Calculated properties

Q: What does HSE06 hybrid DFT give for a neutral missing vanadium atom in intermetallic V₂Mo₇ (space group P-3m1) (36 atoms/cell)?
A: The D(E) averaged from about 0.4 eV below to about 0.4 eV above E_F is 0.527 states/eV per atom.

Q: What does HSE12s give for intermetallic La₂Cu₃Al (space group P6₃/mmc)?
A: The D(E) averaged from about 0.4 eV below to about 0.4 eV above E_F is 0.389 states/eV per atom.

Task: estimate the r2SCAN meta-GGA result for a neutral Pd-on-Ag antisite in ZrPd5Ag2 (space group I4/mmm) (32-atom cell).
Answer: D(E) averaged from about 0.4 eV below to about 0.4 eV above E_F 0.323 states/eV per atom

Task: estimate the GGA-PBEsol result for O-site F in Zr₃C₂O (space group C2/m) (substitution level 1/6).
Answer: D(E) averaged from about 0.4 eV below to about 0.4 eV above E_F 0.272 states/eV per atom

Task: estimate the HSE06 hybrid DFT result for a neutral Cu antisite on the S site in calcium copper sulfide (CaCu₃S₃) (space group R-3) (28 atoms/cell).
Answer: D(E) averaged from about 0.4 eV below to about 0.4 eV above E_F 0.412 states/eV per atom

Q: What does HSE06 hybrid DFT give for IrO2 (space group Pa-3)?
A: The D(E) averaged from about 0.4 eV below to about 0.4 eV above E_F is 0.541 states/eV per atom.

Task: estimate the AM05 result for a neutral missing C atom (next to 3 Mo and 1 Si) in MoSi₂C₃ (space group P6₃mc) (48 atoms/cell).
Answer: D(E) averaged from about 0.4 eV below to about 0.4 eV above E_F 0.340 states/eV per atom

Q: What does r²SCAN+D3(BJ)-ATM give for a neutral missing Zr atom (site 2 of 3) in Zr₅P₂S₄ (space group R-3m) (33 atoms/cell)?
A: The D(E) averaged from about 0.4 eV below to about 0.4 eV above E_F is 0.382 states/eV per atom.

Task: estimate the GGA-PBEsol result for a neutral O interstitial in Ga6N2PAs3 (space group P1) (24-atom cell).
Answer: D(E) averaged from about 0.4 eV below to about 0.4 eV above E_F 0.080 states/eV per atom

Task: estimate the r2SCAN meta-GGA result for C-site Si (next to 3 Ti and 3 V) in Ti₅V₃C₂N₂ (space group Cm) (substitution level 1/4).
Answer: D(E) averaged from about 0.4 eV below to about 0.4 eV above E_F 0.608 states/eV per atom

Task: estimate the r2SCAN meta-GGA result for Ta-site W (4-fold site) in ordered Ta₅Ge₂.₅Si₀.₅ (space group F222) (substitution level 1/20).
Answer: D(E) averaged from about 0.4 eV below to about 0.4 eV above E_F 0.395 states/eV per atom

Task: estimate the optPBE-vdW result for silver gold tin antimonide (Ag₃AuSn₄Sb₄) (space group Pc) (remark: doubtful).
Answer: D(E) averaged from about 0.4 eV below to about 0.4 eV above E_F 0.391 states/eV per atom

Task: estimate the GGA-PBEsol result for a neutral missing Ir atom in iridium nickel silicide (IrNiSi) (space group P4/nmm) (24 atoms/cell).
Answer: D(E) averaged from about 0.4 eV below to about 0.4 eV above E_F 0.701 states/eV per atom

Q: What does optB88-vdW give for intermetallic CaNi₄Ga₆ (space group P-6m2)?
A: The D(E) averaged from about 0.4 eV below to about 0.4 eV above E_F is 0.401 states/eV per atom.

Q: What does HISS give for a neutral Ti antisite on the Ir site in titanium iridium oxide (TiIrO₄) (space group Pmn2₁) (48 atoms/cell)?
A: The D(E) averaged from about 0.4 eV below to about 0.4 eV above E_F is 0.141 states/eV per atom.

Q: What does HSE06 hybrid DFT give for a neutral Hf vacancy (next to 4 Hf and 12 Zn) in ScHf3Zn8 (space group P3m1) (36-atom cell)?
A: The D(E) averaged from about 0.4 eV below to about 0.4 eV above E_F is 0.623 states/eV per atom.